SrMg2Sb2 [P-3m1], point defect Sb(i)
functional: r2SCAN+rVV10 with HSE06 band edges
remark: further charges may be stable
charge-state transition level (3+/2+) referenced to the VBM: 0.23 eV
charge-state transition level (3+/2+) under the CBM: 1.27 eV
charge-state transition level (2+/+) referenced to the VBM: 0.47 eV
charge-state transition level (2+/+) under the CBM: 1.03 eV
charge-state transition level (+/0) referenced to the VBM: 0.87 eV
charge-state transition level (+/0) under the CBM: 0.63 eV

Tm5Si2Sb2 [Cmce], neutral point defect V(Si), in the silicon-rich limit
functional: r²SCAN
E_f (unrelaxed): 3.57 eV